Q: What does r²SCAN+rVV10 give for a loss peak (mostly the symmetric N-H stretch of NH2 bonded to two Hf) in the infrared difference spectrum (after less before, reacting groups only, field normal to the surface, 20 cm-1 line width) of the step N-H* + SiMe3(NMe2) → N-SiMe3* + HNMe2 on aminated monoclinic HfO2(001), with 3.8 bridging NH2 and 3.8 bridging OH per nm² (1.1 nm² cell) (remark: not checked against measurements; the product may have lower forms)?
A: The IR band strength lost per cell, taken as that of one line with the same peak amplitude is 1.4 km/mol.

Task: estimate the PBEsol result for a freestanding (111) thin film (t = 1.2 nm) of Ni (Fm-3m) (at 300 K, for charge transport in the [10-1] direction in a slab of 6 atomic planes) (remark: not checked against measurements).
Answer: ballistic Landauer conductance per width 25.3 G₀/nm, conductance per unit cross-section in the ballistic limit 1.64 ×10¹⁵ S/m², bulk-normalized ballistic conductance per area 0.859, electrical conductivity normalized to the bulk value for the same constant relaxation time 0.837 and ratio of majority-spin to total ballistic conductance 32 %

Q: What does rev-vdW-DF2 give for the reaction CO* → C* + O* on Si-terminated TaSi2(10-12) precovered with 5.9 O per nm² (slab area 1.53 × 10⁻¹⁴ cm² per cell) (remark: this method missed its lab check on clean surfaces' barriers; the surface itself rearranges; the barrier may be too high, as the path starts above the reactants' lowest state)?
A: The activation energy from the adsorbed reactant is 1.35 eV and the reverse reaction barrier with respect to separately adsorbed products is 2.89 eV.

Q: What does r2SCAN give for InN (P63mc) with Se on 2.78% of the N sites (8.9×10²⁰ cm⁻³) (periodic array of neutral dopants, at the undoped r2SCAN lattice, no spin-orbit coupling) (remark: the same calculation in HSE06 missed its lab check)?
A: The Burstein–Moss shift ΔEBM (undoped host, rigid bands, same electron concentration) is 1.741 eV, the electron optical mass (pristine host, rigid-band model, same carrier concentration) is 0.426 m_0 and the unscreened Drude plasma frequency of the pure host with equivalent rigid-band electron doping is 1.70 eV.

Task: estimate the PBE0-D3(BJ) on r²SCAN+rVV10 geometries result for the reaction Hf-O + HBr → Hf-Br + H-O of one molecule with one Hf-O bond in amorphous-phase HfAl2O5 (breaking one 2.04 Å bond picked so that both TS and product lie low in energy, where the target Hf has 7 bonds to O and the outgoing O has 3 to Hf, the breaking one meeting the others at 99° and 111°) (remark: a learned potential made the glass; the molecule falls apart with no barrier).
Answer: computed Γ-point electronic gap of the cell in the reaction's final state 6.17 eV

Task: estimate the optB86b-vdW on r²SCAN geometries result for substitutional Os on the Nb site in NbSi2 (P6_222) (Δμi ≤ 0 and vacancy E_f ≥ 0 as the only bounds on the rich limits, no limits from other compounds) (remark: not checked against measurements).
Answer: heat of solution of bulk osmium at the Nb-rich limit 1.28 eV and heat of solution of bulk osmium at the Si-rich limit -0.31 eV

Task: estimate the r2SCAN result for a Ga atom (bonded to 4 O; 3.76 Å from the defect) at interstitial H (charge +1; as a hydroxyl; nearest metals Zn at 2.3 Å, Zn at 2.4 Å, Zn at 2.4 Å, Ga at 2.6 Å and Zn at 3.1 Å) in amorphous gallium zinc oxide with an atomic Ga:Zn ratio of 1:5 (remark: not checked against measurements; a learned potential made the glass; includes a lasting rearrangement of the glass; without the cell's charged background, about 0.2 eV higher per unit of positive charge; with the core hole its sign may differ).
Answer: initial-state Ga 1s binding energy relative to the average for gallium in the defect-free film -0.09 eV and Ga 1s binding energy shift without final-state effects, relative to the same atom in the absence of the defect 0.08 eV

Task: estimate the HSE06-D3(BJ)//r²SCAN+rVV10 result for the etch step (*O)2SiF2 + ClF3(g) → (*O)SiF3 + *OClF2 (ClF3 breaking the Si-O back bond) on a-SiO2 with a surface fluorine concentration of 4.1 at./nm² (cleavage of the 1.61 Å bond of the Si initially coordinated by F at 1.56 and 1.58 Å and O at 1.60 and 1.61 Å, cell area 1.45 nm²) (remark: r2SCAN+rVV10 missed its lab check on barriers; a lower path may exist; one patch of a glass that a learned potential made; one site of one small amorphous model; the surface is metastable, as it has a lower form).
Answer: ΔE‡ relative to the adsorbed reactants 1.01 eV, ETS (relative to separated reactants) 0.64 eV, reverse barrier height 0.74 eV and largest energy rise from any state to a later one on the reaction profile (overall barrier) 1.01 eV

Task: estimate the optB86b-vdW result for a bilayer of GaSe-type Ga2SeTe (Te-Ga-Ga-Se from the bottom) on ZrSe2 in AbC AbbA stacking (sites lettered from the bottom, anions in capitals, strained to a common lattice) (remark: not checked against measurements; rough, as the gap is nearly or fully closed).
Answer: valence band edge Ev relative to the vacuum above the top surface -5.246 eV and conduction band minimum relative to the top vacuum level -5.248 eV

Task: estimate the ωB97X-D3(BJ) result for the gas-phase abstraction Rh(EtCp)(CO)2 + O → Rh(cyclo[C(CHCH3)CHCHCHCH])(CO)2 + OH.
Answer: r(C–H) of the reacting bond in the first reactant 1.10 Å, Mayer bond order of the first reactant's reacting carbon–hydrogen bond 0.94, Rh Hirshfeld charge (first reactant) 0.21 e and partial charge on the reacting carbon atom of the first reactant (Hirshfeld) -0.07 e

Task: estimate the HSE06 result for Ga replacing Si near the interface of an amorphous SiO2 layer on amorphous InGaZnO4 (5.7 Å deep in the a-SiO2 layer measured from interface 1, bonded to 4 O) (remark: one site in one model; this method missed its lab check).
Answer: vertical charge transition level above the VBM of amorphous InGaZnO4 (charge 0 → -1) 2.53 eV, relaxation energy after the vertical transition from charge 0 to -1 1.82 eV and 1D configuration coordinate offset ΔQ, charge states 0/-1 5.1 amu^½ Å

Task: estimate the HSE06 result for the complex formed by substitutional Ag on the Zn site and substitutional N on the O site in ZnO (global-minimum configuration found for each charge state) (remark: not checked against measurements).
Answer: change in defect formation energy at -1.5% volumetric strain under hydrostatic deformation, charge state +2, Fermi level at the VBM 334 meV, change in defect formation energy at +1.5% volumetric strain under hydrostatic deformation, charge state +2, Fermi level at the VBM -342 meV, E_form(ε_biax = -2%) − E_form(ε_biax = 0), (001) plane, q = +2, EF = EV 558 meV, E_form(ε_biax = +2%) − E_form(ε_biax = 0), (001) plane, q = +2, EF = EV -686 meV, ΔE_form (-1% strain, uniaxial stress ∥ [100], q = +2, EF at VBM, most stable orientation) 107 meV and ΔE_form (+1% strain, uniaxial stress ∥ [100], q = +2, EF at VBM, most stable orientation) -66 meV

Q: What does rev-vdW-DF2 give for SiH3SiH2SiH2 on silicon-terminated tetragonal WSi2(112) with a pre-existing N(CH3)2 coverage of 4.0 per nm² (slab area 1.24 × 10⁻¹⁴ cm² per cell) (remark: this method missed its lab check on clean surfaces)?
A: The formation energy relative to SiH4(g) and H2(g) is -0.42 eV and the E_ads − E_ads(clean surface), positive if weaker is 0.65 eV.

Q: What does r²SCAN ΔSCF on HSE06 geometries give for a Si atom (bonded to 2 O at 1.70 to 1.72 Å and 2 Si at 2.34 to 2.36 Å; 4.4 Å from the defect's centre; 0.6 Å into the Si from the interface) at interstitial H (charge +1; 1.5 Å into the amorphous Al2O3 from the interface) in a stack of Al2O3 on Si(001) (remark: atoms' shifts narrowly missed their lab check; one small model of the interface; the frozen core made Si's shifts 12% too large in test molecules)?
A: The silicon 2p core-electron binding energy relative to its average inside the Si with the defect absent is 2.48 eV.

Task: estimate the r²SCAN+rVV10 result for a shorted capacitor of polar (Pca21) Hf0.5Zr0.5O2 (111) between Ir(111) electrodes (6 cation planes thick, ordered alloy, fcc Ir strained to fit the film, abrupt single-domain model, polarization counted from cubic fluorite, with 1 O added for each outermost cation at its top interface, polarized away from the top interface, at the interface that the polarization points away from) (remark: not checked against measurements).
Answer: height of the first electrode layer above the film's outermost cations 3.64 Å, buckling of the interfacial electrode plane 0.12 Å, σ_Bader (electrode half next to the interface) 6.99 e/nm², average net charge on the film's outermost oxygen atoms from Bader analysis -1.03 e and furthest extent of the film's oxygen beyond its last cation layer towards the electrode 2.48 Å

Task: estimate the optB88-vdW//rev-vdW-DF2 result for AlH3Cl* → AlH2Cl* + H* on the Al-terminated Ni2Al3(10-11) surface (remark: this method puts whole depositions too far uphill).
Answer: reaction energy at infinite separation of the adsorbed species -0.17 eV

Task: estimate the HSE06-D3(BJ) on r²SCAN+rVV10 geometries result for a bilayer of GaSe-type GaInSe2 (Se-Ga-In-Se from the bottom) on GaSe-type GaInSe2 (Se-In-Ga-Se from the bottom) in AbbA AccA stacking (sites labeled bottom to top, uppercase for anions and lowercase for cations) (remark: not checked against measurements; sensitive to the layer spacing, which this method didn't relax).
Answer: energy vs. the AbbA BaaB stacking 115.12 meV per unit cell

Task: estimate the HSE06 result for Cr on Al's site in α-Al2O3 (R-3c) (charge +1, spin 1, about C1 symmetry, nucleus: O with 1 Cr at 1.87 Å and 3 Al at 1.88 to 2.01 Å, 1.87 Å from the atom with the most spin).
Answer: a_iso(¹⁷O) 2.39 MHz, electron–nuclear dipolar coupling constant T for ¹⁷O (A∥ = A_iso + 2T) 2.45 MHz, ¹⁷O NQCC -2.93 MHz, quadrupole asymmetry parameter 0.72, ∫(ρ↑ − ρ↓) dV over the atom's Voronoi cell 0.021 electrons and s-projected spin magnetization within the atom's PAW sphere -0.001 electrons

Task: estimate the ωB97M-V//ωB97X-D3(BJ) result for the gas-phase dissociative ionization e⁻ + VHEt3 → VHEt2 + C2H5⁺ + 2 e⁻ (remark: not checked against measurements).
Answer: Eth (thermochemical, 0 K) 9.72 eV

Task: estimate the r²SCAN with HSE06 band edges result for substitutional Bi on the Y site in rhombohedral YOF (R-3m) (remark: spin-orbit coupling matters here, and is left out; the carriers may be the host's own; a charge may not be stable; the host's gap may be too narrow).
Answer: (+1/+2) CTL above the VBM 0.98 eV and (+1/+2) CTL below the CBM 5.66 eV

Task: estimate the HSE06 result for polar orthorhombic (Pca21) ZrO2 with Zn on 6.25% of the cation sites and Mo on 6.25% of the cation sites (stress-free, one quasi-random Zr28Zn2Mo2O64 cell) (remark: not checked against measurements).
Answer: Hill-averaged bulk modulus 154 GPa and arithmetic mean of the Voigt and Reuss shear moduli 83 GPa

Q: What does RPBE//r²SCAN+rVV10 give for initially bare Au(111), after adsorbing 20.6 O per nm² (0.87 nm² cell) (remark: a rebuilt layer, which a real surface needn't reach; r2SCAN+rVV10 missed its lab check on level shifts)?
A: The surface work function is 6.53 eV and the ΔΦ relative to the unmodified surface is 1.53 eV.

Q: What does r²SCAN+rVV10 give for a Cl atom (bonded to Zr of the surface) of reacted SiMe3Cl (split into C3H9Si (on O) and Cl (on Zr)) on fluorine-terminated m-ZrO2(001) with a bridging F density of 7.5 nm⁻² (adsorbate coverage of 0.93 per nm²) (remark: other products may be lower)?
A: The r(Cl_ads–Zr_surf) is 2.45 Å and the vertical position with respect to the top non-H surface atom prior to adsorption is 1.2 Å.

Q: What does r²SCAN+rVV10//rev-vdW-DF2 give for the elementary step HCOOH* → CHOH* + O* on EtCp-covered Ir(111) (1.9 EtCp nm⁻²) (slab area 1.61 × 10⁻¹⁴ cm² per cell) (remark: not checked against measurements)?
A: The reaction energy at infinite separation of the adsorbed species is 0.03 eV.

Task: estimate the HSE06 result for Pb on Sc's site in ScAl7N8 (Cm) (an ordered alloy) (remark: spin-orbit coupling matters here, and is left out; a charge may not be stable; the host's gap may be too narrow; this method missed its lab check).
Answer: (0/+1) CTL above the VBM 3.77 eV, (0/+1) CTL below the CBM 1.58 eV, (-1/0) CTL above the VBM 3.80 eV and (-1/0) CTL below the CBM 1.55 eV

Task: estimate the PBE0-D3(BJ)/SMD//B3LYP-D4 result for H3PO4-promoted hydrolysis by water of the Si-O bond of a Si(CH2CH2CF3)(CH3)2-OSiH3 model cluster (silylated oxide or low-k film), aqueous (microsolvated by 3 additional H2O, c(etchant) = 1 mol/L, direct path without an adduct) (remark: this method missed its lab check).
Answer: Δ‡G at 25 °C (greatest increase from the reactants or any preceding local minimum) 105.8 kJ mol⁻¹ and log₁₀(k_TST/s⁻¹) per bond (25 °C, [etchant] = 1 M) -5.7

Task: estimate the RPBE ΔSCF on r²SCAN+rVV10 geometries result for an O atom (in CO; bonded to C) of the adsorbed product of the step Ni(CO)4 → Ni(CO)3* + CO* on adsorbate-free Al (111) facet (adsorbate coverage of 0.91 per nm²) (remark: not checked against measurements; the product may have lower forms).
Answer: BE(O 1s) + Φ(adsorbate-free surface) − BE(O 1s, O bonded to C in Ni(CO)4 gas) -3.66 eV

Q: What does HSE06 give for an interstitially incorporated O2 molecule in amorphous gallium-zinc oxide (Ga:Zn molar ratio of 5:1) (relative to O2 in the gas phase, Fermi level at the CBM, averaged over positions next to voids) (remark: a learned potential made the glass; not checked against measurements, and a related check on crystals missed; without dispersion)?
A: The E_form, charge state 0 is 1.18 eV, the E_form, charge state -1 is 0.06 eV and the E_form, charge state -2 is -0.83 eV.

Task: estimate the RPBE//rev-vdW-DF2 result for the dissociation of adsorbed CH3CH2I into adsorbed CH3CHI and H on PF3-precovered Mo(110) (3.6 PF3 per nm²) (slab area 1.12 × 10⁻¹⁴ cm² per cell) (remark: the path may rise further; any barrier to entering the layer is left out; only an estimate, as no saddle converged; further bonds break past the saddle; the top lies below the separated reactants or products).
Answer: transition-state level on the energy profile, with the gas-phase reactant as zero 0.40 eV

Q: What does ωB97M-V//r²SCAN+rVV10 give for the etch reaction SnF4(s) + 4 Htfac(g) → Sn(tfac)4(g) + 4 HF(g) (tfac = trifluoroacetylacetonate) of SnF4 in its bulk form (I4/mmm) (remark: only r2SCAN+rVV10 has a lab check's verdict)?
A: The overall energy of reaction per atom etched is 1.67 eV.

Task: estimate the TASK on r²SCAN geometries result for GaAlAs2 (P-4m2) with Be on 6.25% of the Ga sites (6.8×10²⁰ cm⁻³) (ordered alloy, periodic array of neutral dopants, at the undoped r2SCAN lattice, no spin-orbit coupling) (remark: not checked against measurements).
Answer: EV − EF (undoped host with the same number of holes in jellium) 0.192 eV

Q: What does optB88-vdW//rev-vdW-DF2 give for the formation of SiCH3* and an adsorbed iodine atom from SiICH3* on silicon-terminated C49-type TiSi2(021) (Miller indices for a < c < b) (remark: not checked against measurements)?
A: The reaction energy at infinite separation of the adsorbed species is -0.67 eV.